Simulation summary

* ZrW₂C [P6₃/mmc]: PET-OMat-S (machine-learned potential) elastic constant C44 39.52 GPa, Poisson's ratio νH in the Hill approximation 0.349, longitudinal sound velocity vl (polycrystalline) 4.713 km/s, polycrystalline transverse sound velocity 2.272 km/s, Debye temperature from elastic constants 307.0 K
* HfZr₄ [I4/m]: PET-OMat-S (machine-learned potential) elastic constant C44 41.37 GPa, Poisson's ratio νH in the Hill approximation 0.341, longitudinal sound velocity vl (polycrystalline) 4.008 km/s, polycrystalline transverse sound velocity 1.967 km/s, Debye temperature from elastic constants 231.1 K
* HfIrRhSn [I-4m2]: PET-OMAD-S (machine-learned potential) elastic constant C44 87.74 GPa, Poisson's ratio νH in the Hill approximation 0.319, longitudinal sound velocity vl (polycrystalline) 4.562 km/s, polycrystalline transverse sound velocity 2.353 km/s, Debye temperature from elastic constants 307.9 K
* CaZnO₂ [R-3m]: GGA-PBEsol elastic constant C44 -1.74 GPa
* AgCuCdSiS₄ [I-4]: PET-MAD-S 1.6+D3(BJ) (machine-learned potential) elastic constant C44 28.56 GPa, Poisson's ratio νH in the Hill approximation 0.369, longitudinal sound velocity vl (polycrystalline) 4.658 km/s, polycrystalline transverse sound velocity 2.121 km/s, Debye temperature from elastic constants 261.2 K
* Ta2WSiC4 [P3m1]: MACE-MPA-0 (machine-learned potential) elastic constant C44 45.44 GPa, Poisson's ratio νH in the Hill approximation 0.375, longitudinal sound velocity vl (polycrystalline) 5.150 km/s, polycrystalline transverse sound velocity 2.303 km/s, Debye temperature from elastic constants 330.7 K
* Zn₂Hg₄STe₅ [P3m1]: Stillinger-Weber (force field) elastic constant C44 15.49 GPa, Poisson's ratio νH in the Hill approximation 0.342, longitudinal sound velocity vl (polycrystalline) 3.149 km/s, polycrystalline transverse sound velocity 1.541 km/s, Debye temperature from elastic constants 165.4 K
* In₄GaP₃As₂ [R3m]: MACE-MPA-0 (machine-learned potential) elastic constant C44 22.27 GPa, Poisson's ratio νH in the Hill approximation 0.314, empirically predicted hardness HV 3.855 GPa, longitudinal sound velocity vl (polycrystalline) 4.430 km/s, polycrystalline transverse sound velocity 2.308 km/s, Debye temperature from elastic constants 257.1 K
* Pb₄MgS₃Se₂ [I4mm]: PET-OMAD-S (machine-learned potential) elastic constant C44 5.71 GPa, Poisson's ratio νH in the Hill approximation 0.327
* CsBiTe₂ [R3m]: PET-OMat-S+D3(BJ) (machine-learned potential) elastic constant C44 16.94 GPa, Poisson's ratio νH in the Hill approximation 0.288, longitudinal sound velocity vl (polycrystalline) 2.675 km/s, polycrystalline transverse sound velocity 1.459 km/s, Debye temperature from elastic constants 141.6 K
* MoPt₆Zn [P4/mmm]: MACE-MPA-0 (machine-learned potential) elastic constant C44 106.3 GPa, Poisson's ratio νH in the Hill approximation 0.331, longitudinal sound velocity vl (polycrystalline) 4.502 km/s, polycrystalline transverse sound velocity 2.265 km/s, Debye temperature from elastic constants 304.1 K
* HfRhPtGa [I-4m2]: PET-OMat-S (machine-learned potential) elastic constant C44 62.60 GPa, Poisson's ratio νH in the Hill approximation 0.406
* LaHF₂ [R3m]: PET-MAD-S 1.6+D3(BJ) (machine-learned potential) (remark: doubtful: it relaxed to a cell whose proportions differ from the given one's by over 8%) elastic constant C44 24.16 GPa, Poisson's ratio νH in the Hill approximation 0.295
* CsKBr₂ [Fm-3m]: GGA-PBEsol elastic constant C44 3.99 GPa, Poisson's ratio νH in the Hill approximation 0.322, longitudinal sound velocity vl (polycrystalline) 2.552 km/s, polycrystalline transverse sound velocity 1.309 km/s, Debye temperature from elastic constants 133.6 K
* NiCN2 [R-3m]: PET-OMat-S (machine-learned potential) elastic constant C44 29.87 GPa, highest Γ-point phonon frequency of the simulation cell 2018 1/cm, Poisson's ratio νH in the Hill approximation 0.343, longitudinal sound velocity vl (polycrystalline) 7.099 km/s, polycrystalline transverse sound velocity 3.469 km/s, Debye temperature from elastic constants 541.2 K
* VCoSi [F-43m]: GGA-PBEsol elastic constant C44 118.2 GPa, Poisson's ratio νH in the Hill approximation 0.273, longitudinal sound velocity vl (polycrystalline) 7.776 km/s, polycrystalline transverse sound velocity 4.347 km/s, Debye temperature from elastic constants 615.1 K
* ScRhGaAl₄ [P4/mmm]: PET-MAD-S 1.6 (machine-learned potential) elastic constant C44 68.00 GPa, Poisson's ratio νH in the Hill approximation 0.216, longitudinal sound velocity vl (polycrystalline) 6.269 km/s, polycrystalline transverse sound velocity 3.771 km/s, Debye temperature from elastic constants 485.9 K
* Cs₃SeO₄H [P-43m]: PBEsol+D3 elastic constant C44 12.05 GPa, Poisson's ratio νH in the Hill approximation 0.301, longitudinal sound velocity vl (polycrystalline) 3.145 km/s, polycrystalline transverse sound velocity 1.678 km/s, Debye temperature from elastic constants 193.4 K
* RuGaGe [F-43m]: GGA-PBEsol elastic constant C44 25.90 GPa, Poisson's ratio νH in the Hill approximation 0.430, longitudinal sound velocity vl (polycrystalline) 4.551 km/s, polycrystalline transverse sound velocity 1.592 km/s, Debye temperature from elastic constants 211.3 K
* Pb₃Cd₂SeTe₄ [R-3m]: GGA-PBEsol elastic constant C44 25.23 GPa, Poisson's ratio νH in the Hill approximation 0.321, longitudinal sound velocity vl (polycrystalline) 3.133 km/s, polycrystalline transverse sound velocity 1.610 km/s, Debye temperature from elastic constants 173.3 K
* CaPS₃ [R-3]: PET-OMAD-S+D3(BJ) (machine-learned potential) elastic constant C44 11.90 GPa, Poisson's ratio νH in the Hill approximation 0.284
* CuFeI₄ [I-4]: MACE-MPA-0 (machine-learned potential) (remark: not the ground state) elastic constant C44 6.76 GPa, Poisson's ratio νH in the Hill approximation 0.146, longitudinal sound velocity vl (polycrystalline) 1.601 km/s, polycrystalline transverse sound velocity 1.031 km/s, Debye temperature from elastic constants 98.00 K
* ScC₃O₆H₃ [R3m]: MACE-MPA-0 (machine-learned potential) elastic constant C44 37.17 GPa, Poisson's ratio νH in the Hill approximation 0.259, longitudinal sound velocity vl (polycrystalline) 6.635 km/s, polycrystalline transverse sound velocity 3.785 km/s, Debye temperature from elastic constants 599.9 K
* TaRuRh₂ [P4/mmm]: MACE-MPA-0 (machine-learned potential) elastic constant C44 178.0 GPa, Poisson's ratio νH in the Hill approximation 0.280, longitudinal sound velocity vl (polycrystalline) 5.932 km/s, polycrystalline transverse sound velocity 3.280 km/s, Debye temperature from elastic constants 442.7 K